Computed values

Q: What does r²SCAN+rVV10 give for K8O3Br2 in C2/m?
A: The distance to the next valence band is 0.00 eV.

Task: estimate the r²SCAN+U shifted to the HSE06 gap result for chromium vanadate in Imma, no. 74.
Answer: refractive index at 589 nm (along a) 2.81, refractive index at 589 nm (along b) 2.88 and refractive index at 589 nm (along c) 2.49

Q: What does r2SCAN give for RhCoTa4 in P4/mcc, no. 124?
A: The electrons per atom (filled shells, Ta 5d) is 4.0, the band centre from the Fermi level (filled shells, Ta 5d) is -2.22 eV, the electrons per atom (filled shells, Co 3d) is 7.8, the band centre from the Fermi level (filled shells, Co 3d) is -2.30 eV, the electrons per atom (filled shells, Rh 4d) is 8.2 and the band centre from the Fermi level (filled shells, Rh 4d) is -3.57 eV.

Q: What does r²SCAN with spin–orbit coupling give for LaBaON in Pmc21, no. 26?
A: The valence spin splitting is 18 meV, the valence spin splitting coefficient α is 0.07 eV Å and the conduction spin splitting is 0.00 meV.

Task: estimate the r2SCAN result for V3Ru4Ga in Pmmm.
Answer: field gradient Vzz (Ga) -3.00 ×10²¹ V/m², field gradient's asymmetry (Ga) 0.96, quadrupole coupling size (Ga) 12.4 MHz and highest NQR line (Ga) 7.08 MHz

Task: estimate the r2SCAN result for CoFeP2 in Pmc21, no. 26.
Answer: field gradient Vzz (Fe) -4.64 ×10²¹ V/m², field gradient's asymmetry (Fe) 0.99, field gradient Vzz (Co) 1.37 ×10²¹ V/m², field gradient's asymmetry (Co) 0.46, quadrupole coupling size (Co) 14.0 MHz and highest NQR line (Co) 2.93 MHz

Task: estimate the r²SCAN+rVV10 result for InBiSe2 in R3m, no. 160.
Answer: bulk modulus 30 GPa

Q: What does r2SCAN give for InRh4As3 in Imm2, no. 44?
A: The mean Bader charge (Rh) is -0.22 e, the mean Bader charge (In) is 0.74 e and the mean Bader charge (As) is 0.05 e.

Q: What does r²SCAN+U+rVV10 give for CuCs4Sb2Cl12 in C2/m, no. 12?
A: The mean Bader basin volume (Cs) is 36.7 Å³, the mean Bader basin volume (Cu) is 11.1 Å³, the mean Bader basin volume (Sb) is 17.9 Å³ and the mean Bader basin volume (Cl) is 30.8 Å³.

Q: What does r²SCAN+rVV10 give for CsBiSe2 in R3m?
A: The distance to the next valence band is 0.46 eV.

Q: What does r²SCAN+U shifted to the HSE06 gap give for MoSrF5 in C2/c, no. 15?
A: The refractive index at long wavelengths is 1.56, the electronic permittivity is 2.44, the refractive index at 589 nm is 1.58, the birefringence at long wavelengths is 0.038, the birefringence at 589 nm is 0.040 and the Abbe number is 56.

Task: estimate the r2SCAN result for Ru4EuLaSi4 in P4/mmm, no. 123.
Answer: magnetic moment 0.69 μB per atom